compound & symmetry & method & result \\
\hline
brannerite PuTi2O6 & - & r²SCAN & energy above hull 0.0 meV/atom; cohesive energy 6.71 eV/atom; density 6.52 g/cm³; formation energy with spin-orbit coupling -3.422 eV/atom \\
TlBiMgBr6 & No. 163 & r²SCAN+rVV10 shifted to the HSE06 gap & onset of direct absorption at 1 per μm 3.74 eV; theoretical onset above band gap 0.07 eV; onset of direct absorption at 10 per μm 4.02 eV; direct absorption at 589 nm 0.00 per μm; efficiency of an ideal solar cell 0.5 μm thick by direct absorption 0.4 % \\
ZrTi4Se8 & No. 166 & r²SCAN & log moment slope with log volume 5.09; hydrostatic bulk modulus 55.5 GPa \\
CsNiAsF6 & No. 5 & r²SCAN+U & effective density of valence states at 300 K 5.1e+20 per cm³; distance to the next valence band of its spin 0.59 eV; distance to the valence top of the other spin 0.14 eV \\
MnAl2Te4 & No. 111 & r²SCAN+rVV10 & field gradient Vzz (Mn) -1.23 ×10²¹ V/m²; field gradient's asymmetry (Mn) 0.00; quadrupole coupling size (Mn) 9.83 MHz; highest NQR line (Mn) 2.95 MHz; field gradient Vzz (Al) -0.21 ×10²¹ V/m²; field gradient's asymmetry (Al) 0.64 \\
Ta3Nb4Pd & Pmmm & r²SCAN & nearest neighbours (Nb–Pd) 2.78 Å; nearest neighbours (Ta–Nb) 2.78 Å \\
NaSbCl2F4 & No. 84 & r²SCAN & quadrupole coupling size (Sb) 92.6 MHz; highest NQR line (Sb) 27.7 MHz; field gradient Vzz (Cl) 24.5 ×10²¹ V/m²; field gradient's asymmetry (Cl) 0.00; quadrupole coupling size (Cl) 48.3 MHz; highest NQR line (Cl) 24.2 MHz \\
V12Sn3Bi & Pmmm & r²SCAN & plasma frequency 1.47 eV; rms Fermi velocity 1.30 ×10⁵ m/s; resistivity times mean free path 31.6 ×10⁻¹⁶ Ω m²; lowest plasma frequency 1.41 eV; highest plasma frequency 1.55 eV; resistivity times mean free path along best axis 29.0 ×10⁻¹⁶ Ω m² \\
CuI3 & No. 2 & r²SCAN+rVV10 & volume 33.8 Å³/atom \\
RhPd3Cu2 & No. 123 & r²SCAN & site moments (Rh) 1.14 μB \\
CaMg2Cu3 & No. 194 & r²SCAN & nearest neighbours (Mg–Cu) 2.60 Å; nearest neighbours (Ca–Cu) 2.92 Å \\
BaPdPtGa3 & Cmcm & r²SCAN & formation energy -0.66 eV/atom \\